Simulation summary

[r2SCAN molecular dynamics] GaInO₄Zn, lattice O atom given an initial recoil energy, layered, Ga/Zn ordering, b < a < c, PKA with 2 Ga and 2 Zn nearest neighbours, 182 atoms, 0 K, fired about 3° off the backward direction of one bond, 62° from the closest bond, 102° from [001], track passing 1.0 Å from the O atom 4.2 Å ahead (remark: this method missed its lab check in oxides; may be off, as a trajectory didn't conserve energy well; may depend on the k-points and the cell's size; from the kinematics of one head-on collision with a free atom): threshold H ion energy for any lasting displacement damage = 67.3 eV, threshold He ion energy for any lasting displacement damage = 23.4 eV, threshold B ion energy for any lasting displacement damage = 15.6 eV, threshold F ion energy for any lasting displacement damage = 15.1 eV, threshold Ar ion energy for any lasting displacement damage = 18.4 eV, threshold As ion energy for any lasting displacement damage = 25.9 eV
[r2SCAN molecular dynamics] MoS2, recoiling S atom, 2H polytype, bonded to 3 Mo, 150-atom cell at 0 K, at r2SCAN+rVV10's lattice, kicked about 3° off [10-10], 65° from pointing at a bonded neighbour, on a line that passes 1.4 Å from the Mo atom 3.7 Å ahead (remark: not checked against measurements; from the kinematics of one head-on collision with a free atom): threshold H ion energy for any lasting displacement damage = 127 eV, threshold He ion energy for any lasting displacement damage = 38.0 eV, threshold B ion energy for any lasting displacement damage = 19.9 eV, threshold F ion energy for any lasting displacement damage = 16.1 eV, threshold Ar ion energy for any lasting displacement damage = 15.2 eV, threshold As ion energy for any lasting displacement damage = 17.9 eV